First-principles data

formula	symmetry	functional	remark	result
TiIn2Sn	Pmn21	r2SCAN	-	maximum atomic magnetic moment μ_max 0.91 μ_B; spontaneous magnetization 0.00 T; abs((N_↑ − N_↓)/(N_↑ + N_↓)) at EF 0.00 %; lowest energy among non-FM spin configurations, referenced to FM -16 meV per magnetic atom
NbVF6	P-1	r2SCAN+U	-	maximum atomic magnetic moment μ_max 2.20 μ_B; spontaneous magnetization 0.40 T; lowest energy among non-FM spin configurations, referenced to FM 2 meV per magnetic atom
CaFeMgTe3	Cm, no. 8	r2SCAN	the magnetic order is undecided	maximum atomic magnetic moment μ_max 3.34 μ_B; spontaneous magnetization 0.02 T; abs((N_↑ − N_↓)/(N_↑ + N_↓)) at EF 10 %; lowest energy among non-FM spin configurations, referenced to FM -127 meV per magnetic atom
O4ThV	I4_1/amd, no. 141	HSE06	-	maximum atomic magnetic moment μ_max 0.72 μ_B; spontaneous magnetization 0.00 T; lowest energy among non-FM spin configurations, referenced to FM -3 meV per magnetic atom